DFT results

A Cl atom (in Cl5Si2; bonded to Si, and to Cu of the surface; Cl-Si 2.09 Å, Cl-surface Cu 2.60 Å) of reacted Si2Cl6 (split into Cl5Si2 (on Cu) and Cl (on Cu)) on bare Cu(100) (coverage 0.99 per nm²) was studied in RPBE ΔSCF on r2SCAN+rVV10 geometries (remark: not checked against measurements; other products may be lower), where its Cl 2p3/2 BE shift (after adding the work function of the surface without adsorbates, reference: Cl attached to Si in Si2Cl6 vapor) equals -2.10 eV.